Simulation summary

According to DFT-r2SCAN, an In atom (with a share of the trapped electrons; neighbours O at 2.13, 2.15 and 2.16 Å; nearest metal Ga at 2.64 Å; 1.73 Å from the defect) at an O vacancy with one H 2.3 Å away (charge -1; as H on metal; the missing O was bonded to 1 In and 2 Ga; the metals nearest to the vacant site are Ga at 1.7 Å, In at 1.7 Å, Ga at 2.2 Å, Zn at 3.2 Å and In at 3.2 Å) in amorphous indium gallium zinc oxide with an atomic ratio of In:Ga:Zn = 2:1:1 (remark: a learned potential made the glass; it may ionize in a larger cell; metals trap two of the electrons, and in HSE06 such forms are almost never as stable as charge +1) has a number of s electrons gained within the atom's sphere on introducing the defect of 0.18. At the DFT-r2SCAN level, an In atom (with a share of the trapped electrons; neighbours O at 2.16, 2.26, 2.33, 2.40 and 2.42 Å; nearest metal Zn at 2.77 Å; 3.04 Å from the defect) at interstitial H (charge -1; as a hydroxyl; nearest metals Zn at 2.2 Å, In at 2.4 Å, In at 2.6 Å, Zn at 2.7 Å and Zn at 2.8 Å) in amorphous indium gallium zinc oxide with an atomic ratio of In:Ga:Zn = 2:1:3 (remark: a learned potential made the glass; it may ionize in a larger cell; metals trap two of the electrons, and in HSE06 such forms are almost never as stable as charge +1) shows a number of s electrons gained within the atom's sphere on introducing the defect of 0.11. At the DFT-r2SCAN level, an In atom (with a share of the trapped electrons; neighbours O at 2.07, 2.12 and 2.35 Å; nearest metal Zn at 2.63 Å; 3.38 Å from the defect) at interstitial H (charge -1; as a hydroxyl; nearest metals Zn at 2.4 Å, Zn at 2.5 Å, Zn at 2.6 Å, Zn at 2.8 Å and In at 3.3 Å) in a-InZnO (In:Zn = 1:1) (remark: a learned potential made the glass; it may ionize in a larger cell; metals trap two of the electrons, and in HSE06 such forms are almost never as stable as charge +1) shows a number of s electrons gained within the atom's sphere on introducing the defect of 0.18. According to DFT-r2SCAN, a Ga atom (with a share of the trapped electrons; neighbours O at 1.89, 1.90 and 1.91 Å; nearest metal Ga at 2.43 Å; 1.56 Å from the defect) at an O vacancy (charge 0; the missing O was bonded to 3 Ga; nearest metals Ga at 1.4 Å, Ga at 1.6 Å, Ga at 2.3 Å, Ga at 3.1 Å and Ga at 3.6 Å) in Ga$_2$O$_3$ in the amorphous state (remark: a learned potential made the glass) has a number of s electrons gained within the atom's sphere on introducing the defect of 0.10.